First-principles data

We ran PBEsol + Landauer transport on Al at the (114)[1-10] Σ9 STGB of bcc Mo (dopant on Mo site, 2.37 dopant atoms/nm²) (remark: the same calculation in r2SCAN missed its lab check on pure metals' clean boundaries; may not be converged) and found that its added area-specific resistance vs. the undoped boundary is 0.008 fΩ m², its specific resistance is 0.847 fΩ m², its 1 − T̄ (T̄ = mean electron transmission probability) is 51.8 % and its Landauer conductance per unit area is 0.6112 ×10¹⁵ S/m².

When nitrogen at the (001) twist boundary (Σ5) of fcc copper (interstitial site, solute coverage 1.56 atoms/nm²) is calculated with LAK + Landauer transport (remark: the same calculation in r2SCAN missed its lab check on pure metals' clean boundaries; may not be converged), the added area-specific resistance vs. the undoped boundary is 0.149 fΩ m², the specific resistance is 0.305 fΩ m², the 1 − T̄ (T̄ = mean electron transmission probability) is 25.2 % and the Landauer conductance per unit area is 0.8257 ×10¹⁵ S/m².

When Mo at the (10-12)[1-210] symmetric tilt grain boundary in hcp Ru (dopant on Ru site, 5.84 dopant atoms/nm²) is calculated with PBEsol + Landauer transport (remark: the same calculation in r2SCAN missed its lab check on pure metals' clean boundaries; may not be converged), the added area-specific resistance vs. the undoped boundary is -0.008 fΩ m², the specific resistance is 0.536 fΩ m², the 1 − T̄ (T̄ = mean electron transmission probability) is 48.1 % and the Landauer conductance per unit area is 0.8979 ×10¹⁵ S/m².